Calculated properties

Q: What does r2SCAN+rVV10 give for the SiO2(001) (P4_12_12)/cubic HfO2(110) interface, coincidence cell 3?
A: The W_sep is 2.69 J m⁻², the minimum atom–atom distance between film and substrate is 1.62 Å and the interfacial dipole shift is 3.56 eV.

Q: What does r2SCAN+rVV10 give for the PtGe(001)/Au(100) interface, coincidence cell 3?
A: The W_sep is 2.07 J m⁻², the minimum atom–atom distance between film and substrate is 2.46 Å and the contact potential difference Φ(PtGe) − Φ(Au) is -0.395 eV.

Q: What does r2SCAN+rVV10 give for Im-3m Nb(110) on P21/m MoTe2(001)?
A: The W_sep is 1.72 J m⁻², the minimum atom–atom distance between film and substrate is 2.72 Å and the contact potential difference Φ(Nb) − Φ(MoTe2) is 0.0301 eV.

Task: estimate the r2SCAN+rVV10 result for the Sr3Ti2O7(001)/SrTiO3(100) interface.
Answer: W_sep 2.91 J m⁻², minimum atom–atom distance between film and substrate 1.95 Å and interfacial dipole shift -2.59 eV

Task: estimate the r2SCAN+rVV10 result for the AlInP2(100) [zincblende (110)]/CdCN2(01-12) interface, coincidence cell 3.
Answer: W_sep 0.735 J m⁻², minimum atom–atom distance between film and substrate 1.80 Å and interfacial dipole shift 1.22 eV

Q: What does r2SCAN+rVV10 give for the BeS(110)/WSe2(0001) interface, coincidence cell 2?
A: The W_sep is 0.246 J m⁻², the minimum atom–atom distance between film and substrate is 3.47 Å and the interfacial dipole shift is -0.0116 eV.

Task: estimate the r2SCAN+rVV10 result for the Cu2GeS3(010)/tetragonal ZrO2(100) interface.
Answer: W_sep 1.23 J m⁻², minimum atom–atom distance between film and substrate 1.83 Å and interfacial dipole shift 2.58 eV

Task: estimate the r2SCAN+rVV10 result for the RbMnF3(100)/Ge(100) interface.
Answer: W_sep 0.505 J m⁻², minimum atom–atom distance between film and substrate 2.03 Å and interfacial dipole shift -1.18 eV